First-principles data

r2SCAN meta-GGA predicts that Mg5Au in Cmcm has a N(EF) of 0.37 per eV per atom. r2SCAN meta-GGA gives the barium nickel sulfide BaNi₃S₃ in P6₃/m an enthalpy of formation of -0.93 eV per atom. r2SCAN meta-GGA gives Ba(O₂)₃ in C2/c a bulk modulus of 25 GPa. r²SCAN+rVV10 predicts that ordered Hg₀.₇₅Zn₀.₂₅Se in I4̄2m has an average Bader charge of Hg of 0.43 e, an average Bader charge of Zn of 0.82 e and an average Bader charge of Se of -0.53 e. r2SCAN meta-GGA predicts that ErScO2Te in P21/m has a cell volume per atom of 18.3 Å³/atom. HSE06 hybrid DFT predicts that the rubidium manganese hydride Rb₂MnH₆ in Fm3̄m has a calculated Eg (direct) of 4.55 eV. r²SCAN+rVV10 gives the potassium copper chromium selenide K₂CuCrSe₄ in Fddd a N(EF) of 0.41 per eV per atom. r2SCAN meta-GGA predicts that AgBi2TeO8 in C2/m has an absorption cross section per particle volume (C_abs/V) for a small sphere immersed in water, 400 to 700 nm of 13 μm²/μm³ and an absorption cross section per particle volume (C_abs/V) for a small sphere immersed in water, 700 to 1350 nm of 15 μm²/μm³. r2SCAN meta-GGA predicts that the titanium copper boride TiCuB in Cmcm has an elastic stiffness C44 of 116 GPa, an elastic stiffness C55 of 213 GPa and an elastic stiffness C66 of 145 GPa. r2SCAN meta-GGA gives CoNiCuSi in F-43m a n(Co 3d) per atom summed over filled states of 8.0, an occupied Co 3d band centre relative to EF of -2.39 eV, a n(Ni 3d) per atom summed over filled states of 8.9, an occupied Ni 3d band centre relative to EF of -2.36 eV, a n(Cu 3d) per atom summed over filled states of 9.7 and an occupied Cu 3d band centre relative to EF of -3.38 eV. r2SCAN meta-GGA predicts that intermetallic FeRu₅Al₆ in Immm has a d(log moment)/d(log volume) of 0.62 and a bulk modulus (K) of 200 GPa. r2SCAN meta-GGA gives the lithium iron aluminum hydride LiFeAlH₆ in P6₃ an average Bader volume per Li atom of 3.5 Å^3, an average Bader volume per Fe atom of 11.3 Å^3, an average Bader volume per Al atom of 4.6 Å^3 and an average Bader volume per H atom of 8.4 Å^3. r2SCAN meta-GGA gives Li2Mg3H8 in Cmce a hole eff. mass (b direction) of 1.1 m₀, a hole effective mass along the c axis of 1.8 m₀ and an a-axis hole effective mass of 2.6 m₀. r²SCAN+rVV10 predicts that the lanthanum palladium telluride La₃Pd₃Te₄ in I4̄3d has a real permittivity ε′ at 633 nm of 21 and an ε″(633 nm) of 13. r2SCAN meta-GGA predicts that Sc3MnSi3 in C2/m has a scandium 3d density of states at the Fermi energy per eV per scandium atom of 0.79, a manganese 3d density of states at the Fermi energy per eV per manganese atom of 0.64 and a silicon 3p density of states at the Fermi energy per eV per silicon atom of 0.18. r2SCAN meta-GGA predicts that the yttrium platinum zinc germanide Y₃PtZn₃Ge₂ in P6̄2m has a shear modulus μ of 50.4 GPa, a modulus of elasticity in tension of 128 GPa, a Poisson's coefficient ν of 0.27, a crystallographic density Dx of 7.55 g/cm^3, a bulk modulus (K) of 90.0 GPa and a universal elastic anisotropy index of 1.3. r2SCAN meta-GGA predicts that Sc₆ZnP₂S₃ in C2/m has an elastic stiffness C11 of 204 GPa, an elastic stiffness C12 of 34.3 GPa, an elastic stiffness C13 of 42.3 GPa, an elastic stiffness C22 of 178 GPa, an elastic stiffness C23 of 79.2 GPa and an elastic stiffness C33 of 162 GPa. r2SCAN meta-GGA gives LaNi2Rh3 in P6/mmm a maximum ρλ over the transport axes of 9.60 ×10⁻¹⁶ Ω m². r2SCAN meta-GGA predicts that the calcium palladium antimonide Ca₂Pd₆Sb₃ in P6̄2m has a calcium 3d density of states at the Fermi energy per eV per calcium atom of 0.20, a palladium 4d density of states at the Fermi energy per eV per palladium atom of 0.18, an antimony 5s density of states at the Fermi energy per eV per antimony atom of 0.032 and an antimony 5p density of states at the Fermi energy per eV per antimony atom of 0.27. r2SCAN meta-GGA gives TiCuAl in Cmcm a site-projected magnetic moment of Ti of 0.23 Bohr magnetons. r²SCAN+SOC gives C22H18Br2N2O8 in C2/m an electronic band gap at the r2SCAN+SOC level of 2.55 eV. r2SCAN meta-GGA gives Cu₁₃MnGe₃S₁₆ in P4̄3n an enthalpy of formation of -0.44 eV per atom. r2SCAN meta-GGA predicts that Mo2Rh5Pt5 in C2/m has an elastic stiffness C46 of 0.7 GPa. r2SCAN meta-GGA gives HfMnCo2 in Fm-3m an absorption cross section per particle volume (C_abs/V) for a small sphere immersed in water, 400 to 700 nm of 9.4 μm²/μm³ and an absorption cross section per particle volume (C_abs/V) for a small sphere immersed in water, 700 to 1350 nm of 6.3 μm²/μm³.